Calculated properties

Crystal & Space group & Case & Theory & Remark & Result \\
\hline
rearranged form of amorphous HfO2 with F, then modified (O replaced by 2 F: 3.3 per nm²) & - & recoil ejection of HfF5 from the surface, kick along the outward normal to the group HfF5 as a whole with ligands that it shared with its neighbours, which has 1 Hf-O, 1 Hf-F and 4 F-Hf bonds to the surface and whose Hf lies 2.21 Å below the highest atom, 1.19 nm² cell at 0 K & r2SCAN molecular dynamics & not checked against measurements; it probably comes clear as an ion, and the cost of making it neutral is counted; may be off, as the trajectory didn't conserve energy well; a learned potential made the glass & outward kinetic energy left to the HfF5 once it has escaped (estimated after a recoil of 15.99 eV) 0.28 eV \\
IrSi (iridium monosilicide) & Pnma & freestanding 1.26 nm (001) film, 16-atomic-layer slab, both surfaces Si-terminated, unrelaxed spacing of 0.89 Å to the subsurface Ir layer, T = 300 K, transport along [100] & PBEsol + non-self-consistent spin-orbit coupling on rescaled r2SCAN geometries & not checked against measurements & ballistic conductance per width (Fermi level shifted by -0.2 eV) 3.78 G₀/nm; ballistic conductance per width (Fermi level shifted by -0.1 eV) 3.48 G₀/nm; ballistic conductance per width (Fermi level shifted by +0.1 eV) 3.45 G₀/nm; ballistic conductance per width (Fermi level shifted by +0.2 eV) 3.23 G₀/nm \\
c-silicon & - & O interstitial complexed with the F interstitial, spin state with total moment 1 μB for defect charge 0 and 0 μB for defect charge -1, metastable form of the defect at charge 0 & r2SCAN & one charge is never the lowest (negative U); such energies were too low in their lab check & vertical emission energy if radiative (electron capture at charge 0) 0.34 eV; vertical photoionization energy (hole release from charge 0) 0.44 eV \\
neutral Ti–O bond hydrolysis in Ti(OH)$_2$F–OTi(OH)$_3$ (TiO$_2$ cluster model) in water & - & pure-water hydrolysis, 3 explicit water molecules added & r2SCAN-D4/SMD//B3LYP-D4 & this method missed its lab check; includes the metal's uptake of water; the metal may hold too few waters; forms with a further bridge, which can be much lower, were left out & Gibbs energy of the reactant complex relative to the separated reactants (25 °C) -22.8 kJ/mol; Gibbs energy of the transition state relative to the separated reactants (Ti-O breaks, 25 °C) 23.1 kJ/mol; Gibbs energy of the product complex relative to the separated reactants (25 °C) 10.2 kJ/mol \\